Calculated properties

Within r²SCAN, Zr4CN (Imma) is found to have a magnetisation of 0.050 T and a spin polarisation at Fermi level of 34 %.

Within r²SCAN, the yttrium protactinium sulfide YPaS3 (Pnma) is found to have a net moment of 0.00 μB per atom.